Simulation summary

orthorhombic GaAu₄Mg [Cmmm] by r2SCAN => L* (CIELAB colour) 85, colour parameter a* 4, colour coordinate b* 0.00, C* value in CIELAB color space 4
Pd3CuAu12 [P4/mmm] by r2SCAN => L* (CIELAB colour) 79, colour parameter a* 5, colour coordinate b* 2, C* value in CIELAB color space 5
rhombohedral Rh₃Er₂Si [R-3m] by r2SCAN => L* (CIELAB colour) 80, colour parameter a* 1, colour coordinate b* 2, C* value in CIELAB color space 2
hexagonal RuCo₃ [P-6m2] by r2SCAN => L* (CIELAB colour) 88, colour parameter a* 1, colour coordinate b* 1, C* value in CIELAB color space 1